Computed values

r²SCAN predicts that orthorhombic Ga2IrO6 (space group Pnnm, #58) has a highest magnetic moment on any atom of 0.39 Bohr magnetons, a saturation magnetic polarisation J_s of 0.00 T, an abs((N_↑ − N_↓)/(N_↑ + N_↓)) at E_F of 0.00 % and an energy of the lowest non-ferromagnetic order relative to the ferromagnetic state of -18 meV per magnetic atom.